Q: What does r2SCAN+rVV10 give for the ligand transfer F* + Al(CH3)3 → CH3* + AlF(CH3)2, which hands CH3 to a top Hf atom (originally bonded to 5 F and 3 O; already with 2 CH3 in place of as many F) on surface-fluorinated monoclinic HfO2(-111) (F coverage: 18.3 atoms/nm²) (1.31 nm² cell) (remark: the saddle covers only part of the step; the starting surface has a lower form; the surface is metastable, as it has a lower form)?
A: The Bader charge of the reacting F atom at the transition state is -0.82 e, the Bader charge of the reacting Al atom at the transition state is 2.41 e and the Bader charge of the reacting C atom at the transition state is -0.72 e.